Calculations on a neutral vacancy on the boron sublattice in Al3BP4 (Cm, monoclinic) (calculated in a cell of 32 atoms) with PBE+D3(BJ) (remark: doubtful: the moment doesn't fit the electron count, so bands are partly filled on this k-mesh) yield a net spin magnetisation per cell of 0.836 μ_B and a largest atomic spin magnetic moment of 0.277 μ_B. Calculations on nitrogen incorporated on the oxygen sublattice (site 3 of 3) in ordered Ge0.75Si0.25O2 (Cmmm, orthorhombic) (1 in every 16 substituted) with SCAN yield a net spin magnetisation per cell of 1 μ_B and a largest atomic spin magnetic moment of 0.628 μ_B. Calculations on cadmium incorporated on the manganese sublattice in manganese phosphorus trisulfide (MnPS3) (C2/m, monoclinic) (1 in every 6 substituted) with DFT (LDA) yield a net spin magnetisation per cell of 5 μ_B and a largest atomic spin magnetic moment of 4.310 μ_B. Calculations on iron incorporated on the titanium sublattice in trirutile-type lithium hexafluorotitanate (1 in every 4 substituted) with r2SCAN+rVV10 yield a net spin magnetisation per cell of 4 μ_B and a largest atomic spin magnetic moment of 3.159 μ_B. Calculations on Sb substituting for Se (13-fold site) in La4Se3O4 (Amm2) (1 in 9) with PW91 (remark: doubtful) yield a net spin magnetisation per cell of 0.333 μ_B and a largest atomic spin magnetic moment of 0.117 μ_B. Calculations on arsenic incorporated on the silicon sublattice (next to 4 Si) in ordered Si0.75Sn0.25 (P-4m2, tetragonal) (+1.6% biaxial strain in the (001) plane, 1/24 doping) with DFT-PBE (remark: doubtful) yield a net spin magnetisation per cell of 0.261 μ_B and a largest atomic spin magnetic moment of 0.014 μ_B. Calculations on carbon incorporated on the nitrogen sublattice in SD-Li2PNO2 (C doping level: 25%) with DFT (r2SCAN) yield a net spin magnetisation per cell of 1 μ_B and a largest atomic spin magnetic moment of 0.373 μ_B. Calculations on nitrogen incorporated on the oxygen sublattice in lanthanum yttrium aluminum oxide La2YAlO6 (R-3, rhombohedral) (N doping level: 16.7%) with DFT-PBEsol yield a net spin magnetisation per cell of 1 μ_B and a largest atomic spin magnetic moment of 0.514 μ_B. Calculations on a neutral vacancy on the arsenic sublattice (site 2 of 2) in ordered AlP0.5As0.5 (P3m1, trigonal) (calculated in a cell of 32 atoms) with PBEsol+D3(BJ) (remark: doubtful: the moment doesn't fit the electron count, so bands are partly filled on this k-mesh) yield a net spin magnetisation per cell of 0.779 μ_B and a largest atomic spin magnetic moment of 0.046 μ_B. Calculations on nitrogen incorporated on the oxygen sublattice (site 3 of 4) in LaScSi2O7 (C2, monoclinic) (N doping level: 7.14%) with mBJ yield a net spin magnetisation per cell of 1 μ_B and a largest atomic spin magnetic moment of 0.592 μ_B. With DFT-PBEsol, we obtain for nitrogen incorporated on the oxygen sublattice (3-fold site) in sodium lithium niobium oxide NaLiNb2O6 (R3, rhombohedral) (1 in every 24 substituted) a net spin magnetisation per cell of 1 μ_B and a largest atomic spin magnetic moment of 0.547 μ_B. Calculations on copper incorporated on the manganese sublattice in MgMnSeTe (Pm, monoclinic) (1 in every 8 substituted) with DFT-PBEsol (remark: doubtful: the moment doesn't fit the electron count, so bands are partly filled on this k-mesh) yield a net spin magnetisation per cell of 4.443 μ_B and a largest atomic spin magnetic moment of 4.139 μ_B. With DFT (LDA), we obtain for a substitutional boron impurity in a sheet of carbon (C) (biaxial strain ε∥ = +2%, B doping level 3.12%) (remark: doubtful: the moment doesn't fit the electron count, so bands are partly filled on this k-mesh) a net spin magnetisation per cell of 0.556 μ_B and a largest atomic spin magnetic moment of 0.015 μ_B. Calculations on a neutral vacancy on the arsenic sublattice in LiCrAsBr (P3m1, trigonal) (calculated in a cell of 36 atoms) with PBE+U yield a net spin magnetisation per cell of 30 μ_B and a largest atomic spin magnetic moment of 3.970 μ_B. With DFT (r2SCAN), we obtain for molybdenum incorporated on the vanadium sublattice in lutetium vanadium sulfide LuVS4 (I4_1/amd, tetragonal) (1 in every 6 substituted) a net spin magnetisation per cell of 0.926 μ_B and a largest atomic spin magnetic moment of 0.475 μ_B. With PBE+D3(BJ), we obtain for a neutral H interstitial in ZnTe (F-43m) (32-atom cell) (remark: doubtful) a net spin magnetisation per cell of 0.009 μ_B and a largest atomic spin magnetic moment of 0.001 μ_B.